Computed values

Au2 Cd1 S4 Si1 in P-4, no. 81 by r2SCAN -> bulk elastic modulus 9 GPa
Al1 Li1 Se4 Ti1 in P2/m, no. 10 by r2SCAN -> formation enthalpy -1.19 eV per atom